crystal, space group, method, result
Ca2 Rh1 Sr1 Y1, #123, r²SCAN, ΔHf -0.26 eV per atom
CaBi2PtO6, R3, r²SCAN, energy above the convex hull 60 meV per atom; cohesive energy 4.42 eV per atom; D_calc 8.77 g cm⁻³; formation energy with SOC -1.402 eV per atom
Al1 Pt2 Rh1 Zn2 Zr3, #38, r²SCAN, aluminum electric field gradient (Vzz) -0.22 ×10²¹ V/m²; quadrupole asymmetry parameter for aluminum 0.92; magnitude of CQ(Al) 0.764 MHz; frequency of the uppermost Al NQR line 0.205 MHz
Mg1 N5 O2 P3 Sr1, #14, HSE06, computed direct band gap 5.62 eV; bandgap calculated with spin–orbit coupling (SOC) 5.62 eV
Se8 V1 Zr4, #12, r²SCAN, average Zr Bader charge 1.90 e; average V Bader charge 1.24 e; average Se Bader charge -1.11 e
In6 O12 W1, #148, r²SCAN, indium electric field gradient (Vzz) -14.3 ×10²¹ V/m²; quadrupole asymmetry parameter for indium 0.61; magnitude of CQ(In) 268 MHz; frequency of the uppermost In NQR line 43.2 MHz; tungsten electric field gradient (Vzz) 8.71 ×10²¹ V/m²; quadrupole asymmetry parameter for tungsten 0.00
Cu1 La1 Ni4, #187, r²SCAN, magnitude of CQ(Cu) 32.8 MHz; frequency of the uppermost Cu NQR line 16.4 MHz
LaScS3, Pnma, r2SCAN shifted to the HSE06 gap, "photon energy hν at the 1 per micron onset of direct absorption 2.96 eV; computed E_onset − Eg 0.17 eV; photon energy hν at the 10 per micron onset of direct absorption 3.34 eV; direct absorption coefficient at 589 nm 0.00 per μm; ideal solar cell efficiency η (thickness L = 0.5 μm, direct absorption) 5.2 %"
K4 O7 Ta2, #12, HSE06, computed direct band gap 5.33 eV; bandgap calculated with spin–orbit coupling (SOC) 5.33 eV; computed direct band gap with SOC 5.33 eV
Rb2KAmCl6, R-3m, r2SCAN+rVV10, Am-projected spin moment magnitude from a calculation with spin-orbit coupling 5.52 μ_B; spin contribution to the total magnetic moment with SOC 5.83 μB per formula unit
Cd1 I1 O4 Re1, #12, r²SCAN, per-atom electron population of the occupied Cd(4d) states 10; occupied Cd 4d band center relative to the valence band maximum -7.78 eV; per-atom electron population of the occupied Re(5d) states 3.9; occupied Re 5d band center relative to the valence band maximum -6.29 eV; per-atom electron population of the occupied O(2p) states 4.8; occupied O 2p band center relative to the valence band maximum -4.22 eV
S2 Si1 Sr2 Te2, #11, r2SCAN + SOC, r2SCAN band gap with spin-orbit coupling 1.28 eV